Simulation summary

W₂Mo in Cmmm, (100) facet, 9.0 Å thick layer
functional: PW91
remark: doubtful
DOS within ~0.2 eV of E_F: 0.877 states/eV per atom

ordered Sn₀.₁₂₅Si₀.₈₇₅ in P4̄3m, neutral Si-on-Sn antisite, periodic cell with 32 atoms
functional: DFT-PBE
average outward breathing displacement of the defect's nearest neighbours: -0.171 Å
max. displacement of host atoms: 0.171 Å

ordered MgS₀.₂₅Se₀.₇₅ in Pm
functional: DFT-PBEsol
lattice parameter a: 6.688 Å
length of lattice vector b: 4.168 Å
lattice parameter c: 7.226 Å

Cd2SSe in R3m, neutral Se vacancy (site 1 of 2), 32-atom cell
functional: HSE06@PBE
calculated largest energy gap near the Fermi level: 1.680 eV
calculated E_LUMO − E_HOMO: 1.680 eV